According to DFT-PBEsol, LaZnGa2Al4 (space group P4/mmm) has a C44 of 59.08 GPa, a Poisson's ratio (Hill) of 0.246, a polycrystalline longitudinal sound velocity of 5.352 km/s, an aggregate shear-wave velocity VS of 3.106 km/s and a Debye temperature from elastic wave velocities of 384.9 K.

According to Stillinger-Weber (force field), Cd3Hg2Se2Te3 (space group Cm) has a C44 of 17.95 GPa, a Poisson's ratio (Hill) of 0.311, a polycrystalline longitudinal sound velocity of 3.279 km/s, an aggregate shear-wave velocity VS of 1.717 km/s and a Debye temperature from elastic wave velocities of 181.3 K.

At the DFT-PBEsol level, Hg5ZnS2Te4 (space group P3m1) (cell parameters taken from Cd5ZnS2Te4) shows a C44 of 12.22 GPa, a Poisson's ratio (Hill) of 0.370, a polycrystalline longitudinal sound velocity of 3.027 km/s, an aggregate shear-wave velocity VS of 1.374 km/s and a Debye temperature from elastic wave velocities of 148.7 K.

At the PET-MAD-S 1.6 (machine-learned potential) level, Sn5S2SeTe2 (space group R-3m) shows a C44 of 36.40 GPa, a Poisson's ratio (Hill) of 0.279, a polycrystalline longitudinal sound velocity of 3.621 km/s, an aggregate shear-wave velocity VS of 2.005 km/s and a Debye temperature from elastic wave velocities of 218.4 K.

At the CHGNet 0.3.0 (machine-learned potential) level, BaTiV2O8 (space group P-3m1) shows a C44 of 11.80 GPa, a Poisson's ratio (Hill) of 0.366, a polycrystalline longitudinal sound velocity of 4.580 km/s, an aggregate shear-wave velocity VS of 2.107 km/s and a Debye temperature from elastic wave velocities of 277.7 K.

At the PET-OMat-S (machine-learned potential) level, Cs3Rb2CuSbAs (space group R3m) shows a C44 of 6.24 GPa, a Poisson's ratio (Hill) of 0.260, a polycrystalline longitudinal sound velocity of 2.444 km/s, an aggregate shear-wave velocity VS of 1.393 km/s and a Debye temperature from elastic wave velocities of 133.5 K.

According to EAM (force field), WPt3 (space group R-3m) has a C44 of 34.62 GPa, a Poisson's ratio (Hill) of 0.408, a polycrystalline longitudinal sound velocity of 3.657 km/s, an aggregate shear-wave velocity VS of 1.442 km/s and a Debye temperature from elastic wave velocities of 195.2 K.

At the PET-OMat-S (machine-learned potential) level, Nb4AgAlC2 (space group P-6m2) shows a C44 of 67.79 GPa, a Poisson's ratio (Hill) of 0.289, a polycrystalline longitudinal sound velocity of 5.901 km/s, an aggregate shear-wave velocity VS of 3.214 km/s and a Debye temperature from elastic wave velocities of 431.3 K.

At the SOGGA level, Ni3AuC (space group Pm-3m) shows a C44 of 49.92 GPa, a max. atomic spin moment ms of 0.171 Bohr magnetons, a Poisson's ratio (Hill) of 0.370, a polycrystalline longitudinal sound velocity of 5.305 km/s, an aggregate shear-wave velocity VS of 2.411 km/s and a Debye temperature from elastic wave velocities of 366.2 K.

At the EAM (force field) level, FePd4Ni4 (space group I4/mmm) shows a C44 of 78.08 GPa, a Poisson's ratio (Hill) of 0.363, a polycrystalline longitudinal sound velocity of 4.648 km/s, an aggregate shear-wave velocity VS of 2.158 km/s and a Debye temperature from elastic wave velocities of 308.2 K.

According to SevenNet-l3i5 (machine-learned potential), Cu2GaScO4 (space group P-3m1) has a C44 of 24.88 GPa, a Poisson's ratio (Hill) of 0.353, a polycrystalline longitudinal sound velocity of 6.322 km/s, an aggregate shear-wave velocity VS of 3.010 km/s and a Debye temperature from elastic wave velocities of 438.1 K.

At the MACE-MPA-0 (machine-learned potential) level, Gd2Fe2O3Se2 (space group I4/mmm) shows a C44 of 25.27 GPa, a Poisson's ratio (Hill) of 0.308, a polycrystalline longitudinal sound velocity of 4.415 km/s, an aggregate shear-wave velocity VS of 2.325 km/s and a Debye temperature from elastic wave velocities of 300.1 K.

At the PET-OMat-S (machine-learned potential) level, Mn2Fe3Pd3 (space group R-3m) (remark: not the ground state) shows a C44 of 46.62 GPa, a Poisson's ratio (Hill) of 0.317, a polycrystalline longitudinal sound velocity of 4.555 km/s, an aggregate shear-wave velocity VS of 2.357 km/s and a Debye temperature from elastic wave velocities of 327.4 K.

At the PET-OMat-S (machine-learned potential) level, WRhNi2 (space group P4/mmm) shows a C44 of 118.5 GPa, a Poisson's ratio (Hill) of 0.354, a polycrystalline longitudinal sound velocity of 5.085 km/s, an aggregate shear-wave velocity VS of 2.419 km/s and a Debye temperature from elastic wave velocities of 345.9 K.

At the PET-OMat-S (machine-learned potential) level, Mo2WGe2 (space group P4/mbm) (cell parameters taken from Ti2WGe2) shows a C44 of 88.01 GPa, a Poisson's ratio (Hill) of 0.378, a polycrystalline longitudinal sound velocity of 4.696 km/s, an aggregate shear-wave velocity VS of 2.081 km/s and a Debye temperature from elastic wave velocities of 279.1 K.

According to SevenNet-0 (machine-learned potential), SrAu3Al2 (space group P6/mmm) has a C44 of 20.28 GPa, a Poisson's ratio (Hill) of 0.406, a polycrystalline longitudinal sound velocity of 3.405 km/s, an aggregate shear-wave velocity VS of 1.356 km/s and a Debye temperature from elastic wave velocities of 165.1 K.